Calculations on a Si dangling bond (backed by three O) near the interface of SiO2 on Si0.5Ge0.5(001) strained to Si (3.6 Å into the amorphous SiO2 from interface 2, total charge 0, reaction: Si-H + HCl → Si-Cl + H2) with r²SCAN (remark: one path at one site in one model; not checked against measurements) yield an initial-state energy EIS referenced to the isolated neutral passivated dangling bond and HCl(g) of -0.08 eV, a saddle-point energy measured from the neutral passivated site and a gas-phase HCl molecule at infinite separation of 1.50 eV and a ΔE(∞), reactants and products each at infinite separation of -0.87 eV.

With r2SCAN+rVV10, we obtain for Si_2O≡Si dangling bond near the Si(001)/HfSiO₄ interface (0.7 Å into the Si from interface 1, the upper (001) face of Si against HfSiO4, total charge 0, reaction: Si-H + HCl → Si-Cl + H2) (remark: one path at one site in one model; not checked against measurements) an initial-state energy EIS referenced to the isolated neutral passivated dangling bond and HCl(g) of 0.66 eV, a saddle-point energy measured from the neutral passivated site and a gas-phase HCl molecule at infinite separation of 1.37 eV and a ΔE(∞), reactants and products each at infinite separation of -0.71 eV.